crystal & case & theory & remark & vibrational frequency in the harmonic approximation [1/cm] \\
\hline
OH-terminated α-cristobalite SiO2(101) with 4.9 single Si-OH groups per nm² & band of the O-H stretch of OH bonded to Mg and Si (one mode per cell) at the reacting site after the step O-SiMe3* + MgCp2 → O-Mg(C5H5)* + Si(C5H5)Me3 (earlier: SiMe3(NMe2) binds at O-H and loses NMe2 as HNMe2), 1.6 nm² cell & GGA-PBEsol & such values missed their lab check in r2SCAN+rVV10; the product may have lower forms & 3640 \\